{"formula": "vtms adsorbed on Al/Cu-terminated η2-CuAl(001) (axes b < c < a)", "case": "vtms: vinyltrimethylsilane, SiC5H12", "xc": "detailed balance with unit sticking on r2SCAN+rVV10//rev-vdW-DF2", "remark": "the same calculation in rev-vdW-DF2 missed its lab check on binding energies", "lg(k_des/s⁻¹) at T = 200 °C": 0.7, "lg(k_des/s⁻¹) at T = 300 °C": 3.7, "lg(k_des/s⁻¹) at T = 400 °C": 5.8}
{"formula": "Al(Me-amd)I2 adsorbed on Al-terminated NiAl(100)", "case": "Me-amd: N,N'-dimethylacetamidinate", "xc": "detailed balance with unit sticking on optB88-vdW//rev-vdW-DF2", "remark": "the same calculation in rev-vdW-DF2 missed its lab check on binding energies; a bond is so stretched that an adsorbate may be little more than its pieces", "lg(k_des/s⁻¹) at T = 200 °C": -19.1, "lg(k_des/s⁻¹) at T = 300 °C": -12.1, "lg(k_des/s⁻¹) at T = 400 °C": -7.2}
{"formula": "PH3 adspecies on the Al termination of Ni2Al3(10-11)", "xc": "detailed balance with unit sticking on rev-vdW-DF2", "remark": "this method missed its lab check on binding energies", "lg(k_des/s⁻¹) at T = 200 °C": 8.1, "lg(k_des/s⁻¹) at T = 300 °C": 9.3, "lg(k_des/s⁻¹) at T = 400 °C": 10.1}
{"formula": "RuO3 adsorbed on the Al/Ru-terminated RuAl(110) surface", "xc": "detailed balance with unit sticking on rev-vdW-DF2", "remark": "this method missed its lab check on binding energies; some starts fell apart, so it may be short-lived", "lg(k_des/s⁻¹) at T = 200 °C": -38.4, "lg(k_des/s⁻¹) at T = 300 °C": -28.6, "lg(k_des/s⁻¹) at T = 400 °C": -21.8}
{"formula": "atomic Br adsorbed on Sc/Si-terminated ScSi(010) (axes c < a < b)", "xc": "detailed balance with unit sticking on r2SCAN+rVV10//rev-vdW-DF2", "remark": "the same calculation in rev-vdW-DF2 missed its lab check on binding energies", "lg(k_des/s⁻¹) at T = 200 °C": -34.0, "lg(k_des/s⁻¹) at T = 300 °C": -25.6, "lg(k_des/s⁻¹) at T = 400 °C": -19.8}
{"formula": "Al(N(CH3)2)I2 adsorbed on Al/Cu-terminated θ-CuAl2(101)", "xc": "detailed balance with unit sticking on optB88-vdW//rev-vdW-DF2", "remark": "the same calculation in rev-vdW-DF2 missed its lab check on binding energies", "lg(k_des/s⁻¹) at T = 200 °C": -6.1, "lg(k_des/s⁻¹) at T = 300 °C": -1.8, "lg(k_des/s⁻¹) at T = 400 °C": 1.1}
{"formula": "MeCpH adsorbed on Al-terminated D023-ZrAl3(110)", "case": "MeCpH: 1-methylcyclopentadiene", "xc": "detailed balance with unit sticking on optB88-vdW//rev-vdW-DF2", "remark": "the same calculation in rev-vdW-DF2 missed its lab check on binding energies", "lg(k_des/s⁻¹) at T = 200 °C": 5.6, "lg(k_des/s⁻¹) at T = 300 °C": 7.8, "lg(k_des/s⁻¹) at T = 400 °C": 9.2}
{"formula": "cyclo[CH2CH2CH2CH2CH2] adsorbed on Si-terminated Mo5Si3(110)", "xc": "detailed balance with unit sticking on optB88-vdW//rev-vdW-DF2", "remark": "the same calculation in rev-vdW-DF2 missed its lab check on binding energies", "lg(k_des/s⁻¹) at T = 200 °C": 10.3, "lg(k_des/s⁻¹) at T = 300 °C": 11.1, "lg(k_des/s⁻¹) at T = 400 °C": 11.7}